Calculated properties

We ran DFT (r2SCAN) on an O atom (of a hydroxyl; neighbours Zn at 1.97 Å (which has 4 O), Ga at 2.21 Å (5 O), In at 2.25 Å (6 O); H at 0.968 Å; 0.97 Å from the defect) at interstitial H (charge +1; as a hydroxyl; nearest metals Zn at 2.5 Å, Ga at 2.7 Å, In at 2.8 Å, Zn at 2.9 Å and Zn at 3.0 Å) in InGaZnO$_4$ (amorphous, low density, 5.53 g/cm³) (remark: not checked against measurements; a learned potential made the glass; without the cell's charged background, about 0.2 eV higher per unit of positive charge; with the core hole its sign may differ) and found that its initial-state O 1s core-level binding energy shift relative to the O average in the defect-free film is 1.28 eV and its initial-state chemical shift of the O 1s XPS binding energy from the same atom's defect-free value is 1.81 eV.
We ran DFT (r2SCAN) on an O atom (bonded to 2 In and 1 Ga; 3.68 Å from the defect) at an O vacancy holding one H (charge +1; as H on metal; the missing O was bonded to 2 In and 2 Ga; nearest metals In at 2.2 Å, Ga at 2.4 Å, Ga at 2.4 Å, In at 2.8 Å and Ga at 3.4 Å) in amorphous In-Ga-O with In:Ga = 1:1 (remark: not checked against measurements; a learned potential made the glass; without the cell's charged background, about 0.2 eV higher per unit of positive charge; with the core hole its sign may differ) and found that its initial-state O 1s core-level binding energy shift relative to the O average in the defect-free film is -0.29 eV and its initial-state chemical shift of the O 1s XPS binding energy from the same atom's defect-free value is -0.07 eV.